First-principles data

According to r2SCAN+rVV10, the aminated m-HfO2(001) surface with 3.8 bridging NH2 and 3.8 bridging OH groups per nm², following uptake of 0.9 HF molecules per nm² (1.05 nm² cell) (remark: a rebuilt layer, which a real surface needn't reach; from a provisional projection; the starting surface has a lower form) has a mean ICOHP of the intact back bonds to N, O before the modification (surface Hf bonded to 1 F of the added atoms) of -4.70 eV and a mean ICOHP of the intact back bonds to N, O after the modification (surface Hf bonded to 1 F of the added atoms) of -4.48 eV.